| crystal | case | theory | remark | result |
|---|---|---|---|---|
| reduced-density amorphous InGaZnO4 (ρ = 4.75 g cm⁻³) | Ga atom (neighbours O at 1.81, 1.87, 1.90 and 1.93 Å; nearest metal Zn at 2.94 Å; 3.75 Å from the defect) at an O vacancy (charge +2; the missing O was bonded to 1 In and 2 Ga; nearest metals In at 2.0 Å, Ga at 2.7 Å, Ga at 3.0 Å, Ga at 3.2 Å and Ga at 3.7 Å) | r2SCAN | such values missed their lab check; a learned potential made the glass; includes a lasting rearrangement of the glass | quadrupole coupling C_Q of ⁷¹Ga 30.9 MHz; field-gradient asymmetry η 0.61 |
| non-crystalline Ga2O3 | Ga atom (bonded to 4 O at 1.81 to 1.89 Å), defect-free, quenched sample 1 | r2SCAN with semicore states | such values missed their lab check; a learned potential made the glass | quadrupole coupling C_Q of ⁷¹Ga 20.8 MHz |
| amorphous In-Ga-Zn-O (In:Ga:Zn = 1:3:2) | Ga atom (bonded to 4 O; 3.88 Å from the defect) at interstitial H (charge -1; as H on metal; nearest metals Zn at 1.7 Å, In at 1.8 Å, Ga at 2.8 Å, In at 3.2 Å and Zn at 3.2 Å) | HSE06 on r2SCAN geometries | such values missed their lab check; a learned potential made the glass; the structure isn't a minimum in HSE06; usually not the lowest form at this charge | quadrupole coupling C_Q of ⁷¹Ga 17.7 MHz |